We ran LDA on a neutral As antisite on the Bi site in Pd5BiAs (P4/mmm, tetragonal) (28-atom cell, from the pure elements) and found that its formation energy is 0.29 eV.

When a neutral O monovacancy (site 12 of 12) in CdGa5Al5O16 (Cm, monoclinic) (27-atom cell, from the pure elements) is calculated with PBEsol, the formation energy is 4.73 eV.

When a neutral Rh antisite on the Cu site in Rh4CuZn3 (I4/mmm, tetragonal) (32-atom cell, from the pure elements) is calculated with PBEsol, the formation energy is 0.11 eV.

When a neutral Te monovacancy in a sheet of ordered MoSe1.5Te0.5 (36-atom cell, from the pure elements) is calculated with PBEsol, the formation energy is 2.04 eV.